Calculated properties

amorphous Ga-Zn oxide (Ga:Zn = 5:1), O atom (neighbours Ga at 1.83 Å (which has 4 O), Ga at 1.92 Å (4 O), Ga at 1.96 Å (5 O), Zn at 2.39 Å (5 O); 3.71 Å from the defect) at an O vacancy (charge +2; the missing O was bonded to 3 Ga; nearest metals Ga at 1.9 Å, Ga at 2.6 Å, Ga at 2.8 Å, Ga at 3.0 Å and Ga at 3.0 Å), 1 eV broadening, energy scale calibrated to ZnO's measured peak by r2SCAN with a full core hole (remark: not checked against measurements; a learned potential made the glass; includes a lasting rearrangement of the glass) => absolute height of the 1st of 4 peaks in the oxygen K-edge absorption spectrum 0.95 Mb, absolute height of the 2nd of 4 peaks in the oxygen K-edge absorption spectrum 1.25 Mb, σ_peak (O K-edge XAS, peak 3 of 4) 1.02 Mb, absolute height of the 4th of 4 oxygen K-edge XAS peaks 0.38 Mb
amorphous InGaZnO_x (In/Ga/Zn molar ratio 1/1/2), O atom (of a hydroxyl; neighbours Ga at 1.85 Å (which has 4 O), Zn at 2.20 Å (4 O), In at 2.22 Å (5 O); H at 1.015 Å; 1.01 Å from the defect) at interstitial H (charge +1; as a hydroxyl; nearest metals Ga at 2.5 Å, In at 2.7 Å, Zn at 2.7 Å, Zn at 2.7 Å and Zn at 2.9 Å), 1 eV broadening, energy scale calibrated to ZnO's measured peak by r2SCAN with a full core hole (remark: not checked against measurements; a learned potential made the glass) => absorption cross-section at the only O K-edge peak 1.79 Mb